Computed values

compound	space group	case	theory	ionization energy [eV]
Zn4P6N12Se	I-43m	(211) surface, ending in half a plane of N over N, from the bulk band edges	DFT (r2SCAN)	6.99
Cs2H2SiP4O14	P-1, no. 2	(001) face, terminated by O over Cs, from the bulk band edges	hybrid DFT (HSE06)	7.71
TlCdBr3	Pnma, no. 62	(001) face, terminated by Br over Tl, from the bulk band edges	hybrid DFT (HSE06)	6.57
GaO	Imm2, no. 44	(110) face, terminated by O over Ga, from the bulk band edges	DFT (r2SCAN)	5.75
KAgSe	P4/nmm	(100) surface, ending in half a plane of KAgSe over KAgSe, from the bulk band edges	hybrid DFT (HSE06)	4.42
Ba4FeTaO8	Cmmm	(010) surface, ending in Ba2O2 over FeTaO4, from the bulk band edges	hybrid DFT (HSE06)	3.80
BaLaCuS3	Pnma, no. 62	(100) face, terminated by S over S (out of LaS), La (out of LaS) and Cu, from the bulk band edges	hybrid DFT (HSE06)	7.16
InSb(P2O7)2	Pna21	(100) surface, ending in O over O, half a plane of O and O, from the bulk band edges	hybrid DFT (HSE06)	10.70
SrSnS2	P21/c, no. 14	(010) face, terminated by SrSnS over S, from the bulk band edges	r²SCAN+rVV10	3.89
NiC6N2H4Br2	Pmc21, no. 26	(100) face, terminated by half a plane of Br over NiC6N2H4, from the bulk band edges	hybrid DFT (HSE06)	7.10
Ni2SiO4	Fd-3m, no. 227	(110) face, terminated by half a plane of NiO2 over NiSiO2, from the bulk band edges	hybrid DFT (HSE06)	8.18
GaAl(BO3)2	R-3	(10-11) surface, ending in half a plane of Ga over O, from the bulk band edges	DFT (r2SCAN)	9.17